Relaxed structures from a DFT study of interstitial O near the interface of ZrO2/SiO2 on Si(001)

They can include metastable forms and reference structures, such as a clean host or a free molecule. Learned potentials proposed many of the starting structures, and made any amorphous part.

A periodic cell (H4O131Si122Zr33), relaxed in r2SCAN:
290
Lattice="10.8885 0 0 0 10.8885 0 1.0815 -0.3679 38.1182" pbc="T T T"
O 2.839 2.77 0.155
O 8.297 8.152 0.208
Si 4.025 3.888 0.291
Si 9.447 9.302 0.278
Si 1.584 1.764 0.43
Si 1.99 7.072 0.398
Si 4.082 9.414 0.41
Si 7.187 7.002 0.505
Si 7.503 1.828 0.58
Si 9.172 3.609 0.606
Si 0.228 8.18 1.549
Si 2.815 0.082 1.612
Si 8.474 0.056 1.729
Si 5.664 2.816 1.655
Si 3.025 5.495 1.734
Si 5.615 8.231 1.74
Si 8.299 5.416 1.796
Si 0.089 2.8 1.858
Si 4.254 1.415 2.97
Si 9.769 6.829 2.996
Si 1.513 9.57 2.999
Si 7.011 9.612 3.046
Si 1.544 4.196 3.073
Si 4.33 6.847 3.137
Si 9.77 1.337 3.203
Si 6.913 4.143 3.159
Si 5.605 0.07 4.38
Si 8.33 2.749 4.444
Si 2.911 2.775 4.371
Si 0.196 5.53 4.44
Si 2.893 8.233 4.388
Si 8.384 8.202 4.357
Si 0.241 -0.013 4.495
Si 5.636 5.51 4.536
Si 1.588 1.415 5.787
Si 6.951 1.409 5.777
Si 4.231 4.123 5.79
Si 9.713 4.138 5.777
Si 1.545 6.891 5.78
Si 7.048 6.884 5.804
Si 9.707 9.535 5.782
Si 4.259 9.593 5.764
Si 8.327 0.031 7.093
Si 5.609 2.779 7.137
Si 11.081 2.771 7.125
Si 2.892 5.516 7.12
Si 5.647 8.246 7.124
Si 2.924 0.069 7.167
Si 8.376 5.498 7.17
Si 11.064 8.205 7.156
Si 9.675 1.396 8.442
Si 4.286 1.437 8.531
Si 6.966 4.138 8.497
Si 1.546 4.161 8.477
Si 4.282 6.861 8.462
Si 9.724 6.861 8.546
Si 1.525 9.581 8.494
Si 6.994 9.605 8.507
Si 10.991 0.028 9.818
Si 8.31 2.732 9.819
Si 2.929 2.846 9.845
Si 2.937 8.23 9.811
Si 5.663 0.09 9.882
Si 5.619 5.516 9.859
Si 11.098 5.491 9.875
Si 8.329 8.231 9.876
Si 1.502 1.434 11.04
Si 9.67 4.096 11.13
Si 1.622 6.864 11.19
Si 6.956 6.879 11.235
Si 4.301 9.587 11.177
Si 6.991 1.433 11.309
Si 4.292 4.188 11.281
Si 9.64 9.593 11.276
Si 2.885 0.13 12.357
Si 11.027 2.712 12.422
Si 8.33 5.454 12.494
Si 11.123 8.219 12.485
Si 5.616 8.252 12.632
Si 8.258 0.021 12.739
Si 5.657 2.846 12.68
Si 2.976 5.595 12.662
Si 1.481 4.122 13.704
Si 9.823 6.748 13.745
Si 1.589 9.663 13.727
Si 4.116 1.482 13.823
Si 9.731 1.408 13.92
Si 7.019 4.246 14.072
Si 4.282 7.006 14.138
Si 6.653 9.762 14.153
O 8.896 7.704 14.701
Si 2.53 2.603 15.051
Si 10.922 5.229 15.085
Si 0.481 0.259 15.151
Si 8.707 3.039 15.222
Si 3.155 8.85 15.242
Si 4.78 10.656 15.208
Si 6.037 6.001 15.409
O 1.503 1.455 15.613
O 7.125 9.135 15.629
O 9.811 4.164 15.722
Si 7.766 7.662 15.859
H 0.788 5.895 16.17
O 3.091 3.337 16.391
O 8.206 2.222 16.548
O 11.077 10.332 16.546
H 5.198 0.192 16.573
O 2.311 8.672 16.676
O 5.342 5.556 16.838
O 8.471 7.605 17.317
Si 1.104 9.395 17.52
Si 2.692 3.341 17.959
O 6.611 3.602 18.002
Si 7.95 2.696 18.076
O 1.178 3.936 18.142
O 10.967 8.311 18.15
Si 5.433 4.689 18.189
O 10.169 5.832 18.163
Si 9.682 7.354 18.363
O 2.751 1.841 18.55
O 9.349 3.378 18.575
O 3.944 4.17 18.607
O 1.807 10.256 18.703
Si 10.622 4.397 18.759
O 7.519 1.47 19.015
O 5.972 5.595 19.417
Si 2.075 0.746 19.521
O 9.022 7.598 19.838
O 0.631 1.359 19.97
O 6.761 10.041 20.056
Si 7.618 0.523 20.314
O 10.837 4.618 20.339
O 9.217 0.247 20.504
O 2.978 0.512 20.843
Si 6.43 5.171 20.913
Si 10.472 1.027 21.136
O 7.889 4.531 21.144
Si 9.233 7.952 21.399
Zr 6.033 8.77 21.38
O 5.347 4.111 21.53
O 7.143 1.184 21.705
O 6.418 6.622 21.65
O 10.396 8.951 21.683
O 3.305 5.707 21.766
Zr 9.768 4.429 21.929
O 10.061 2.371 22.006
O 4.184 8.179 21.986
O 2.898 3.095 22.188
O 1.584 7.633 22.247
O 7.888 8.552 22.186
Si 3.942 4.308 22.275
O 9.403 6.567 22.274
O 11.174 0.269 22.392
Si 3.054 7.129 22.481
O 5.402 10.257 22.64
Zr 3.181 0.986 22.771
Zr 0.74 9.192 23.221
O 11.342 4.781 23.252
O 2.636 9.923 23.361
Zr 7.603 6.596 23.487
Zr 6.63 0.819 23.605
O 4.915 1.893 23.659
O 1.681 1.772 23.852
O 3.899 4.512 23.936
O 6.494 4.954 23.963
Zr 10.484 1.496 24.065
O 8.459 1.942 24.119
O 8.892 4.82 24.074
O 3.368 7.14 24.149
O 5.906 7.572 24.196
Zr 4.471 9.166 24.245
Zr 1.892 3.788 24.265
O 11.509 7.799 24.792
O 10.682 10.557 24.842
Zr 10.457 5.996 24.853
O 8.763 7.438 24.924
O 6.284 10.109 24.967
Zr 5.047 5.877 25.125
O 3.763 0.253 25.21
Zr 7.553 3.569 25.178
O 11.027 3.036 25.359
O 6.608 1.636 25.642
O 1.408 5.427 25.599
Zr 4.557 2.156 25.818
O 2.744 2.993 26.03
O 5.616 3.962 26.096
Zr 2.166 7.269 26.163
O 3.749 8.705 26.157
O 6.734 6.226 26.465
O 8.621 9.743 26.643
O 3.783 5.976 26.671
O 9.82 5.969 26.742
Zr 6.826 -0.255 26.87
Zr 8.321 7.563 26.925
Zr 10.543 10.375 26.932
O 1.503 0.747 27.016
O 1.318 9.09 27.027
Zr 3.068 10.424 27.049
O 8.03 3.711 27.08
O 9.952 1.425 27.161
Zr 0.969 2.699 27.276
O 4.744 0.866 27.488
O 6.495 8.806 27.707
Zr 6.528 4.877 28.058
O 1.897 6.82 28.219
O 10.006 7.941 28.155
O 7.299 1.094 28.336
O 10.426 3.893 28.353
O 2.276 3.726 28.481
Zr 8.931 2.444 28.575
O 4.924 3.654 28.649
Zr 3.391 5.432 28.678
O 8.057 6.158 28.712
Zr 9.997 5.844 28.911
O 5.237 6.371 29.022
O 2.848 9.621 29.029
O 10.643 10.317 29.046
Zr 0.874 8.495 29.153
Zr 5.624 1.836 29.377
O 0.886 1.85 29.541
O 7.326 3.423 29.583
Zr 5.79 8.315 29.566
O 5.428 10.482 29.857
O 3.727 1.476 30.051
O 11.07 6.95 30.302
Zr 2.344 2.934 30.392
O 9.258 1.827 30.489
O 2.864 5.092 30.56
O 7.413 8.204 30.563
Zr 3.603 10.333 30.712
Zr 10.9 0.46 30.791
O 9.57 4.632 30.927
O 4.448 8.461 31.11
O 0.994 9.363 31.07
O 5.858 2.468 31.44
Zr 7.934 3.224 31.6
O 1.961 0.872 31.808
O 1.057 3.657 31.891
Si 7.716 8.395 32.139
Si 10.587 4.494 32.165
O 3.528 3.369 32.255
O 7.073 4.93 32.255
Zr 11.181 7.884 32.349
O 9.18 7.846 32.416
O 9.88 0.04 32.495
O 2.427 7.203 32.469
O 7.449 9.937 32.527
Si 4.846 2.58 32.711
Zr 2.532 5.167 32.68
O 7.823 1.688 32.849
O 11.233 5.816 32.818
O 3.193 9.834 32.917
O 6.517 7.572 32.957
Si 8.407 0.219 33.14
O 4.269 1.106 33.104
Si 2.751 0.478 33.197
O 4.74 5.923 33.186
Zr 4.085 7.959 33.194
O 9.754 3.603 33.278
Si 6.387 5.923 33.295
O 5.454 3.306 34.042
O 11.206 8.73 34.149
O 1.92 0.785 34.512
O 2.409 5.202 34.646
O 7.203 5.815 34.701
O 8.255 0.053 34.764
Si 9.978 3.443 34.933
O 3.404 7.608 35.046
O 11.504 2.889 35.269
O 9.252 7.473 35.438
O 3.483 2.548 35.52
O 8.783 2.51 35.459
O 9.643 4.916 35.5
Si 1.952 1.964 35.635
Si 5.111 2.801 35.569
Si 10.743 8.152 35.575
O 6.192 1.571 35.73
Si 8.489 6.062 35.673
Si 2.418 6.454 35.667
Si 7.805 1.243 35.762
O 11.806 6.995 35.96
O 5.433 3.822 36.803
O 10.789 9.251 36.8
O 1.857 1.28 37.101
O 2.847 5.883 37.127
O 7.852 6.014 37.167
O 8.149 0.788 37.264
H 5.807 9.613 37.313
H 10.747 3.66 37.398
O 4.08 7.908 38.06

A periodic cell (H4O131Si122Zr33), relaxed in r2SCAN:
290
Lattice="10.8885 0 0 0 10.8885 0 1.0815 -0.3679 38.1182" pbc="T T T"
O 2.872 2.734 0.155
O 8.334 8.115 0.218
Si 4.051 3.861 0.295
Si 9.473 9.276 0.288
Si 1.61 1.737 0.43
Si 2.019 7.048 0.396
Si 4.118 9.384 0.424
Si 7.215 6.975 0.515
Si 7.529 1.802 0.581
Si 9.202 3.58 0.614
Si 2.845 0.053 1.618
Si 0.261 8.153 1.554
Si 8.499 0.027 1.733
Si 5.693 2.787 1.66
Si 3.05 5.465 1.736
Si 8.329 5.386 1.806
Si 5.649 8.201 1.758
Si 0.12 2.768 1.867
Si 4.291 1.38 2.979
Si 9.808 6.796 3.003
Si 1.55 9.534 3.008
Si 1.581 4.16 3.082
Si 4.362 6.807 3.143
Si 7.05 9.578 3.061
Si 9.803 1.3 3.209
Si 6.947 4.106 3.168
Si 5.646 0.034 4.395
Si 2.95 2.739 4.382
Si 0.234 5.493 4.45
Si 2.93 8.193 4.397
Si 8.429 8.168 4.371
Si 8.366 2.71 4.453
Si 5.669 5.47 4.544
Si 0.278 10.838 4.502
Si 1.63 1.372 5.793
Si 6.997 1.369 5.796
Si 4.272 4.082 5.808
Si 9.754 4.094 5.785
Si 1.586 6.848 5.793
Si 7.091 6.837 5.805
Si 4.304 9.546 5.773
Si 9.753 9.501 5.803
Si 8.379 0 7.122
Si 0.236 2.724 7.133
Si 2.934 5.474 7.139
Si 5.7 8.196 7.128
Si 2.969 0.022 7.172
Si 5.653 2.736 7.155
Si 8.415 5.45 7.176
Si 0.221 8.162 7.172
Si 4.332 1.382 8.541
Si 9.735 1.363 8.481
Si 1.585 4.108 8.488
Si 7.019 4.087 8.517
Si 4.345 6.81 8.473
Si 1.585 9.531 8.508
Si 7.045 9.551 8.514
Si 9.76 6.812 8.55
Si 11.061 -0.022 9.841
Si 3.016 8.19 9.821
Si 5.713 0.028 9.887
Si 8.367 2.703 9.865
Si 2.97 2.787 9.853
Si 11.125 5.436 9.875
Si 5.673 5.457 9.881
Si 8.377 8.18 9.893
Si 1.566 1.379 11.081
Si 1.685 6.797 11.142
Si 9.702 4.093 11.197
Si 4.367 9.546 11.218
Si 7.052 1.348 11.314
Si 4.348 4.103 11.287
Si 6.995 6.839 11.259
Si 9.713 9.531 11.286
Si 2.97 0.094 12.42
Si 11.059 2.652 12.435
Si 11.229 8.155 12.452
Si 2.998 5.513 12.617
Si 8.36 5.472 12.584
Si 5.704 2.73 12.679
Si 5.67 8.198 12.682
Si 8.325 -0.057 12.754
Si 1.567 4.009 13.695
Si 1.659 9.602 13.741
Si 9.958 6.739 13.783
Si 4.268 1.342 13.947
Si 9.775 1.344 13.944
Si 7.03 4.138 14.046
Si 4.245 6.929 14.096
Si 6.895 9.554 14.241
O 9.379 7.842 14.864
Si 2.617 2.516 15.089
Si 11.005 5.131 15.069
Si 0.535 0.187 15.155
Si 8.732 2.988 15.222
Si 5.865 5.777 15.341
Si 3.22 8.776 15.265
Si 4.996 10.452 15.295
O 1.573 1.369 15.615
O 9.864 4.093 15.698
Si 8.044 8.076 15.74
O 7.113 6.75 15.753
H 0.856 5.806 16.159
O 3.004 3.358 16.427
O 8.163 2.23 16.554
O 11.131 10.273 16.556
H 5.294 -0.001 16.69
O 2.384 8.636 16.707
O 5.144 5.423 16.761
O 8.587 8.233 17.276
Si 1.192 9.388 17.547
Si 2.539 3.437 17.977
O 6.431 3.533 17.972
O 9.951 6.003 18.014
Si 7.846 2.747 18.057
O 1.024 4.064 18.101
Si 5.294 4.665 18.172
Si 9.657 7.576 18.318
O 11.088 8.332 18.264
O 9.189 3.548 18.528
O 2.603 1.953 18.592
O 3.788 4.253 18.651
Si 10.453 4.587 18.664
O 1.911 10.299 18.677
O 7.505 1.516 19.022
O 5.921 5.591 19.347
Si 2.019 0.787 19.529
O 8.964 7.728 19.793
O 11.41 1.282 19.934
O 6.648 10.113 20.05
O 10.687 4.83 20.241
Si 7.527 0.579 20.325
O 9.107 0.253 20.565
O 2.914 0.589 20.86
Si 6.368 5.218 20.864
Si 10.384 1.042 21.135
O 7.822 4.58 21.133
Si 9.174 8.025 21.366
Zr 5.962 8.825 21.374
O 5.283 4.169 21.496
O 6.354 6.678 21.585
O 7.037 1.263 21.698
O 10.35 8.999 21.683
O 3.243 5.763 21.75
Zr 9.72 4.491 21.875
O 10.024 2.434 21.95
O 4.116 8.236 21.977
O 2.848 3.149 22.193
O 9.334 6.625 22.22
O 7.825 8.612 22.161
Si 3.889 4.368 22.258
O 1.52 7.678 22.256
O 11.086 0.315 22.408
Si 2.993 7.18 22.476
O 5.325 10.321 22.643
Zr 3.149 1.032 22.785
O 11.294 4.819 23.216
Zr 0.681 9.241 23.228
Zr 7.554 6.637 23.44
O 2.577 9.972 23.365
Zr 6.574 0.868 23.606
O 4.871 1.958 23.678
O 1.63 1.814 23.839
O 3.852 4.58 23.917
O 6.447 5.004 23.94
O 8.847 4.865 24.031
Zr 10.434 1.548 24.057
O 8.411 1.989 24.091
O 3.317 7.194 24.143
Zr 1.851 3.832 24.24
O 5.858 7.617 24.158
Zr 4.418 9.211 24.24
Zr 10.41 6.031 24.828
O 11.45 7.844 24.795
O 10.642 10.614 24.847
O 8.709 7.464 24.894
O 6.244 10.146 24.961
Zr 5.008 5.927 25.109
O 3.726 0.295 25.208
Zr 7.512 3.617 25.153
O 10.985 3.088 25.347
O 6.576 1.676 25.639
O 1.367 5.471 25.568
Zr 4.524 2.198 25.835
O 2.707 3.036 26.007
O 5.58 4.008 26.073
Zr 2.121 7.305 26.151
O 3.713 8.74 26.155
O 6.694 6.265 26.453
O 8.592 9.772 26.632
O 3.74 6.011 26.655
O 9.779 6.002 26.718
Zr 6.793 -0.227 26.86
Zr 8.288 7.592 26.902
Zr 10.511 10.412 26.927
O 1.477 0.786 27.015
O 1.284 9.126 27.024
O 7.996 3.743 27.058
Zr 3.036 10.455 27.051
O 9.927 1.464 27.154
Zr 0.937 2.736 27.258
O 4.72 0.885 27.486
O 6.472 8.832 27.7
Zr 6.497 4.905 28.039
O 9.974 7.965 28.146
O 1.857 6.845 28.208
O 7.276 1.123 28.325
O 10.396 3.929 28.34
O 2.252 3.752 28.468
Zr 8.901 2.48 28.565
O 4.9 3.662 28.619
Zr 3.354 5.464 28.661
O 8.024 6.186 28.696
Zr 9.964 5.878 28.899
O 5.205 6.391 29.007
O 2.817 9.646 29.027
O 10.613 10.345 29.041
Zr 0.84 8.524 29.148
Zr 5.606 1.86 29.371
O 0.864 1.881 29.54
O 7.301 3.456 29.575
Zr 5.777 8.33 29.559
O 5.411 10.496 29.847
O 3.71 1.494 30.045
O 11.039 6.975 30.295
Zr 2.33 2.956 30.382
O 9.232 1.852 30.477
O 2.851 5.11 30.549
O 7.395 8.211 30.565
Zr 3.589 10.349 30.706
Zr 10.881 0.487 30.785
O 9.553 4.649 30.928
O 4.435 8.476 31.102
O 0.967 9.384 31.066
O 5.844 2.487 31.433
Zr 7.918 3.243 31.595
O 1.945 0.889 31.805
O 1.048 3.677 31.883
Si 7.701 8.414 32.139
O 3.519 3.388 32.25
Si 10.575 4.509 32.162
O 7.066 4.949 32.262
Zr 11.166 7.902 32.347
O 9.166 7.87 32.42
O 9.865 0.064 32.489
O 2.416 7.219 32.463
O 7.433 9.959 32.514
Si 4.835 2.596 32.708
Zr 2.521 5.183 32.672
O 7.808 1.708 32.848
O 11.221 5.833 32.812
O 3.181 9.847 32.908
O 6.506 7.592 32.965
Si 8.392 0.239 33.132
O 4.256 1.12 33.094
Si 2.738 0.491 33.189
O 4.733 5.939 33.186
Zr 4.074 7.973 33.19
O 9.755 3.609 33.279
Si 6.38 5.942 33.302
O 5.448 3.31 34.042
O 11.202 8.732 34.154
O 1.917 0.792 34.512
O 2.405 5.206 34.637
O 7.198 5.829 34.709
O 8.249 0.058 34.755
Si 9.981 3.445 34.933
O 3.398 7.615 35.043
O 11.507 2.891 35.276
O 9.253 7.474 35.448
O 8.789 2.509 35.461
O 3.486 2.551 35.526
O 9.642 4.916 35.501
Si 1.955 1.965 35.64
Si 5.115 2.8 35.571
Si 10.746 8.147 35.581
O 6.197 1.571 35.73
Si 8.488 6.062 35.679
Si 2.421 6.454 35.664
Si 7.81 1.243 35.763
O 11.807 6.988 35.962
O 5.445 3.814 36.809
O 10.801 9.24 36.811
O 1.872 1.271 37.104
O 2.861 5.876 37.118
O 7.862 6.001 37.177
O 8.162 0.778 37.26
H 5.848 9.588 37.33
H 10.773 3.637 37.407
O 4.122 7.876 38.067

A periodic cell (H4O131Si122Zr33), relaxed in r2SCAN:
290
Lattice="10.8885 0 0 0 10.8885 0 1.0815 -0.3679 38.1182" pbc="T T T"
O 2.841 2.765 0.158
O 8.299 8.147 0.211
Si 4.028 3.883 0.294
Si 9.449 9.296 0.282
Si 1.586 1.759 0.433
Si 1.992 7.066 0.402
Si 4.084 9.409 0.413
Si 7.189 6.997 0.508
Si 7.505 1.823 0.583
Si 9.174 3.604 0.609
Si 2.817 0.077 1.615
Si 0.23 8.174 1.553
Si 8.476 0.05 1.733
Si 5.666 2.81 1.658
Si 3.028 5.49 1.738
Si 5.616 8.226 1.743
Si 8.301 5.411 1.8
Si 0.091 2.794 1.861
Si 4.256 1.41 2.974
Si 9.771 6.823 2.999
Si 1.515 9.565 3.002
Si 7.013 9.606 3.049
Si 1.546 4.191 3.076
Si 4.332 6.842 3.14
Si 9.771 1.332 3.207
Si 6.915 4.138 3.162
Si 5.607 0.064 4.384
Si 8.332 2.744 4.447
Si 2.912 2.77 4.374
Si 0.198 5.525 4.444
Si 2.895 8.228 4.391
Si 8.386 8.196 4.36
Si 0.243 -0.018 4.499
Si 5.638 5.505 4.54
Si 1.59 1.41 5.79
Si 6.953 1.404 5.78
Si 4.233 4.118 5.794
Si 9.714 4.132 5.78
Si 1.547 6.885 5.783
Si 7.05 6.878 5.808
Si 9.709 9.529 5.785
Si 4.261 9.588 5.768
Si 8.329 0.026 7.096
Si 5.611 2.774 7.14
Si 11.083 2.765 7.129
Si 2.894 5.51 7.123
Si 5.649 8.24 7.128
Si 2.926 0.063 7.171
Si 8.378 5.492 7.174
Si 11.066 8.199 7.159
Si 9.677 1.39 8.445
Si 4.288 1.431 8.534
Si 6.968 4.132 8.5
Si 1.548 4.156 8.481
Si 4.284 6.855 8.465
Si 9.726 6.856 8.549
Si 1.527 9.575 8.497
Si 6.996 9.599 8.51
Si 10.993 0.022 9.821
Si 8.312 2.726 9.822
Si 2.931 2.84 9.848
Si 2.939 8.224 9.814
Si 5.666 0.084 9.885
Si 5.621 5.51 9.862
Si 11.1 5.485 9.878
Si 8.331 8.225 9.879
Si 1.504 1.428 11.043
Si 9.672 4.091 11.133
Si 1.624 6.858 11.193
Si 6.958 6.873 11.238
Si 4.303 9.582 11.18
Si 6.993 1.427 11.312
Si 4.294 4.182 11.285
Si 9.642 9.588 11.279
Si 2.886 0.124 12.36
Si 11.028 2.706 12.425
Si 8.332 5.448 12.497
Si 11.125 8.214 12.487
Si 5.618 8.247 12.636
Si 8.26 0.015 12.742
Si 5.659 2.84 12.683
Si 2.978 5.589 12.665
Si 1.483 4.115 13.707
Si 9.826 6.742 13.748
Si 1.592 9.657 13.73
Si 4.118 1.475 13.826
Si 9.733 1.402 13.922
Si 7.021 4.24 14.075
Si 4.284 7 14.141
Si 6.655 9.756 14.157
O 8.9 7.698 14.706
Si 2.533 2.596 15.053
Si 10.925 5.222 15.088
Si 0.483 0.252 15.154
Si 8.709 3.033 15.225
Si 3.158 8.843 15.245
Si 4.782 10.649 15.211
Si 6.039 5.995 15.413
O 1.505 1.449 15.616
O 7.127 9.128 15.633
O 9.813 4.159 15.725
Si 7.769 7.655 15.862
H 0.791 5.89 16.172
O 3.094 3.332 16.394
O 11.079 10.326 16.55
H 5.198 0.188 16.577
O 8.209 2.216 16.551
O 2.312 8.666 16.679
O 5.345 5.548 16.841
O 8.473 7.599 17.321
Si 1.107 9.389 17.523
Si 2.694 3.335 17.962
O 6.611 3.593 18.005
Si 7.952 2.689 18.078
O 1.179 3.928 18.145
Si 5.435 4.681 18.192
O 10.173 5.827 18.165
O 10.969 8.306 18.152
Si 9.685 7.348 18.366
O 2.753 1.834 18.552
O 9.35 3.374 18.578
O 3.945 4.164 18.61
O 1.81 10.249 18.706
Si 10.624 4.391 18.762
O 7.523 1.463 19.018
O 5.975 5.587 19.42
Si 2.078 0.74 19.524
O 9.026 7.591 19.842
O 0.634 1.353 19.973
O 6.764 10.034 20.059
Si 7.621 0.517 20.317
O 10.839 4.612 20.341
O 9.22 0.241 20.509
O 2.981 0.507 20.846
Si 6.432 5.165 20.917
Si 10.475 1.021 21.139
O 7.891 4.524 21.149
Si 9.236 7.945 21.404
Zr 6.036 8.763 21.383
O 5.349 4.105 21.534
O 7.146 1.178 21.708
O 6.42 6.616 21.653
O 10.397 8.946 21.689
O 3.307 5.701 21.769
Zr 9.771 4.423 21.932
O 10.065 2.365 22.01
O 4.186 8.173 21.989
O 2.9 3.089 22.191
O 1.586 7.628 22.25
O 7.89 8.545 22.19
Si 3.944 4.302 22.278
O 9.406 6.561 22.278
O 11.179 0.264 22.395
Si 3.056 7.123 22.484
O 5.406 10.25 22.643
Zr 3.183 0.981 22.773
Zr 0.743 9.186 23.225
O 11.345 4.775 23.256
O 2.639 9.917 23.364
Zr 7.606 6.59 23.491
Zr 6.632 0.813 23.608
O 4.917 1.886 23.662
O 1.684 1.767 23.856
O 3.901 4.506 23.94
O 6.496 4.948 23.966
Zr 10.487 1.49 24.068
O 8.462 1.936 24.122
O 8.894 4.815 24.078
O 3.37 7.134 24.153
O 5.909 7.566 24.2
Zr 4.474 9.16 24.248
Zr 1.895 3.783 24.269
O 11.511 7.793 24.795
O 10.685 10.551 24.845
Zr 10.459 5.99 24.857
O 8.766 7.432 24.928
O 6.286 10.104 24.971
Zr 5.049 5.871 25.129
O 3.765 0.248 25.214
Zr 7.556 3.563 25.181
O 11.029 3.03 25.363
O 6.611 1.631 25.644
O 1.41 5.421 25.602
Zr 4.559 2.15 25.82
O 2.747 2.988 26.034
O 5.619 3.957 26.1
Zr 2.169 7.263 26.167
O 3.752 8.7 26.16
O 6.737 6.221 26.469
O 8.624 9.738 26.647
O 3.785 5.97 26.674
O 9.822 5.964 26.746
Zr 6.829 -0.26 26.873
Zr 8.323 7.558 26.928
Zr 10.546 10.369 26.936
O 1.505 0.742 27.02
O 1.321 9.085 27.03
O 8.033 3.705 27.083
Zr 3.07 10.418 27.053
O 9.955 1.42 27.164
Zr 0.971 2.693 27.28
O 4.746 0.861 27.492
O 6.498 8.801 27.71
Zr 6.531 4.872 28.061
O 1.899 6.815 28.222
O 10.008 7.936 28.158
O 7.301 1.089 28.339
O 10.428 3.887 28.357
O 2.279 3.721 28.485
Zr 8.933 2.438 28.578
O 4.926 3.649 28.653
Zr 3.394 5.427 28.682
O 8.06 6.153 28.715
Zr 10 5.839 28.914
O 5.239 6.366 29.025
O 2.85 9.616 29.033
O 10.646 10.312 29.049
Zr 0.876 8.49 29.157
Zr 5.626 1.831 29.38
O 0.889 1.845 29.544
O 7.328 3.418 29.586
Zr 5.793 8.31 29.569
O 5.43 10.477 29.86
O 3.729 1.471 30.055
O 11.072 6.945 30.306
Zr 2.347 2.929 30.396
O 9.26 1.822 30.493
O 2.866 5.087 30.564
O 7.416 8.199 30.566
Zr 3.605 10.327 30.715
Zr 10.903 0.455 30.794
O 9.573 4.627 30.931
O 4.451 8.456 31.113
O 0.997 9.358 31.073
O 5.861 2.463 31.443
Zr 7.936 3.219 31.603
O 1.963 0.868 31.812
O 1.06 3.652 31.895
Si 7.719 8.39 32.143
Si 10.589 4.489 32.169
O 3.531 3.364 32.259
O 7.075 4.926 32.258
O 9.182 7.841 32.419
Zr 11.184 7.879 32.352
O 9.883 0.035 32.499
O 2.429 7.198 32.472
O 7.452 9.933 32.53
Si 4.849 2.575 32.715
Zr 2.535 5.162 32.684
O 11.236 5.811 32.821
O 7.825 1.683 32.852
O 3.196 9.829 32.921
O 6.52 7.567 32.96
Si 8.41 0.215 33.143
O 4.271 1.101 33.107
Si 2.753 0.473 33.2
O 4.742 5.919 33.19
Zr 4.088 7.954 33.198
O 9.757 3.598 33.282
Si 6.389 5.918 33.298
O 5.456 3.301 34.045
O 11.209 8.725 34.152
O 1.922 0.781 34.516
O 2.411 5.197 34.649
O 7.206 5.81 34.704
O 8.257 0.048 34.767
Si 9.981 3.438 34.937
O 3.406 7.603 35.049
O 11.506 2.884 35.273
O 9.255 7.469 35.442
O 3.486 2.543 35.524
O 8.786 2.505 35.462
O 9.645 4.911 35.503
Si 1.954 1.959 35.639
Si 5.114 2.797 35.573
Si 10.746 8.147 35.578
O 6.195 1.567 35.733
Si 8.491 6.057 35.676
Si 2.421 6.449 35.67
Si 7.808 1.238 35.765
O 11.808 6.99 35.963
O 5.436 3.817 36.806
O 10.791 9.246 36.804
O 1.859 1.275 37.105
O 2.849 5.877 37.13
O 7.854 6.009 37.17
O 8.152 0.782 37.267
H 5.808 9.609 37.316
H 10.749 3.655 37.401
O 4.081 7.903 38.063
